With r2SCAN, we obtain for Lu substituting for Sc (next to 4 As and 2 Se) in Sc5As2Se2 in Cmce (1 in 20) a N(E) within ~0.4 eV of EF of 0.751 states/eV per atom.